gas-phase NbI5···SiH(CH3)3 adduct formed prior to ligand exchange to NbHI4 and SiI(CH3)3, singlet by PW6B95-D3(BJ)//ωB97X-D3(BJ) (remark: not checked against measurements) -> enthalpy relative to the separated reactants at 298 K -56.2 kJ/mol
product complex of the gas-phase silylation Ni(dmap)2 + Si2H6 → Ni(SiH3)(dmap) + SiH3OCH(CH2N(CH3)2)(CH3), singlet; dmap: 1-dimethylamino-2-propoxide by PW6B95-D3(BJ)//ωB97X-D3(BJ) (ωB97X-V for some structures) (remark: not checked against measurements; spin-contaminated) -> enthalpy relative to the separated reactants at 298 K -55.4 kJ/mol
product complex for the gas-phase ligand-exchange reaction WOF4 + AlI3 → WOF3I + AlFI2, singlet by ωB97M-V//ωB97X-D3(BJ) (ωB97X-V for some structures) (remark: not checked against measurements) -> enthalpy relative to the separated reactants at 298 K -116.2 kJ/mol
precursor complex for the gas-phase Al(CH3)2Cl + GeH2 → Al(GeH2Cl)(CH3)2 insertion, singlet by ωB97M-V//ωB97X-D3(BJ) (remark: not checked against measurements) -> enthalpy relative to the separated reactants at 298 K -103.7 kJ/mol